formula, space group, case, method, result
ZnAl3, P4/mmm, "(1 1 0) surface, 8.0 Å film", r²SCAN+D3(BJ)-ATM, vacuum work function 4.51 eV
Au2Zn2In, P4/mbm, -, r²SCAN+D3(BJ), average DOS within approximately ±0.4 eV of the Fermi level 0.290 states/eV per atom
InGa6AlSb8, P1, "neutral indium on the antimony site (site 5 of 8), 32-atom cell", HSE, calculated highest occupied to lowest unoccupied eigenvalue gap 0.000 eV
Zn2CdHg4STe6, Cm, -, r²SCAN, atomic volume 31.8 Å^3/atom